crystal  symmetry  method  remark  formation energy from the elements [eV/atom]
CN2O2Y2  P-3m1  PBEsol  -  -2.29
AlMnSn  P42/mmc  r²SCAN  doubtful  0.00
AsAu2Ba2Sn  P-6m2  MACE-MPA-0 (machine-learned potential)  -  -0.80
V3Al  P4/mmm  AM05  -  -0.16